compound & symmetry & case & functional & remark & surface energy σ [J/m²] \\
\hline
FeB-type YNi & Pnma & (001) surface, 13.5 Å film & MACE-MPA-0 (machine-learned potential) & - & 1.21 \\
WSiC2 & R3m & (11-20) surface, 4.7 Å film & r2SCAN & doubtful: it includes the strain energy of another functional's geometry & 2.05 \\
C54 TiSi2 & Fddd & (001) surface, 12.7 Å film & AM05 & doubtful: it includes the strain energy of another functional's geometry & 2.21 \\
B3As2Sb & P3m1 & (11-20) face, 7.0 Å film & revTPSS & doubtful: it includes the strain energy of another functional's geometry & 1.23 \\